First-principles data

single-layer α-In₂Se₃ (octahedral In down) supported on Cd(101̄0)
functional: r2SCAN+rVV10 with HSE06 band edges
remark: this method failed a lab check: a barrier's change between two contacts, against spectra
Ec − EF at the interface: -0.479 eV
EF − Ev at the interface: 2.017 eV

Si(001) covered by Hf₄CuSi₄
functional: DFT-r2SCAN
interfacial energy per unit area (γ_int): 0.54 J/m²

MoS₂(0001) [P6₃/mmc] covered by KLaO₂(0001) [R3̄m]
functional: r2SCAN+rVV10 with HSE06 band edges
VBM of KLaO₂ relative to MoS₂: 0.51 eV
CBM of KLaO₂ relative to MoS₂: 4.19 eV

Si(001) covered by CaSi, with interfacial Hf
functional: DFT-r2SCAN
interfacial energy per unit area (γ_int): 0.42 J/m²

ZnS(110) covered by NiP
functional: DFT-r2SCAN
interfacial energy per unit area (γ_int): 1.48 J/m²

Cu₂CdSiS₄(010) [Pmn2₁] covered by Nd₂O₂Se(011̄1) [P3̄m1]
functional: r2SCAN+rVV10 with HSE06 band edges
remark: 4f levels left out
VBM of Nd₂O₂Se relative to Cu₂CdSiS₄: 0.48 eV
CBM of Nd₂O₂Se relative to Cu₂CdSiS₄: 1.10 eV

single-layer HfSe₂ supported on Ir(100)
functional: r2SCAN+rVV10
remark: the sheet didn't stay whole
unrelaxed W_sep: 2.566 J/m²
interlayer distance: 2.405 Å
contact work function: 5.746 eV
sheet-induced vacuum level shift: -0.626 eV

H-terminated diamond(110) covered by ZrIr₂
functional: r2SCAN with HSE06 band edges
remark: this method failed its lab check
Ec − EF at the interface: 4.44 eV
EF − Ev at the interface: 0.86 eV

LaAl₀.₂₅Sc₀.₇₅O₃/KTaO₃ heterojunction, coherently strained to (001)-oriented SrTiO₃
functional: a dielectric-dependent hybrid + spin-orbit coupling
VBM of LaAl₀.₂₅Sc₀.₇₅O₃ relative to KTaO₃: 0.285 eV
computed Eg(LaAl₀.₂₅Sc₀.₇₅O₃): 6.288 eV
computed Eg(KTaO₃): 3.854 eV

NiSi₂(111) [Fm3̄m] on SrIn₂O₄(100) [Pnma]
functional: r2SCAN+rVV10
shortest nearest-neighbour distance across the interface: 1.64 Å
interface dipole potential step ΔV: 0.76 eV

Mo3Co on amorphous HfSiO4
functional: DFT-r2SCAN
remark: a learned potential made the glass
work function of the separated electrode: 3.961 eV
rigid work of separation: 1.662 J/m²

Si(001) covered by Rh₂Si, with interfacial B
functional: DFT-r2SCAN
interfacial energy per unit area (γ_int): 0.50 J/m²

MgGeN₂(010) [Pna2₁] on MgAl₂O₄(111) [Fd3̄m]
functional: r2SCAN+rVV10
ideal work of separation: 2.31 J/m²
shortest nearest-neighbour distance across the interface: 1.83 Å
interface dipole potential step ΔV: 2.67 eV

Pb in place of Ge or Si at the interface of Si on Si0.75Ge0.25(001), 1.66×10¹⁴ per cm²
functional: DFT-r2SCAN
remark: the alloy is an ordered stand-in
E(Si site, bulk Si₀.₇₅Ge₀.₂₅) − E(main interface site): 0.02 eV
E(Ge site, bulk Si₀.₇₅Ge₀.₂₅) − E(main interface site): 0.02 eV
energy at the Si site in the sixth atomic layer of Si₀.₇₅Ge₀.₂₅ relative to the main interface site: 0.01 eV
energy to move the dopant from the main interface site to the Ge site in the third atomic layer of Si₀.₇₅Ge₀.₂₅: 0.01 eV
energy for Ge-site substitution in the second Si₀.₇₅Ge₀.₂₅ atomic layer with respect to the main interfacial site: 0.01 eV
relative energy when substituting for Si in the first Si₀.₇₅Ge₀.₂₅ atomic layer (main interface site = 0): 0.01 eV

AlInP₂(112) [P4̄m2] [zincblende (110)] covered by CuAlSe₂(110) [I4̄2d], fit 2
functional: DFT-HSE06
remark: not checked against measurements
VBM of CuAlSe₂ relative to AlInP₂: 0.02 eV
CBM of CuAlSe₂ relative to AlInP₂: 0.14 eV

P-3m1 La2O3(0001) on P63/m Ca5P3O12F(11-20)
functional: r2SCAN+rVV10 with HSE06 band edges
VBM of La₂O₃ relative to Ca₅P₃O₁₂F: 1.71 eV
CBM of La₂O₃ relative to Ca₅P₃O₁₂F: -0.56 eV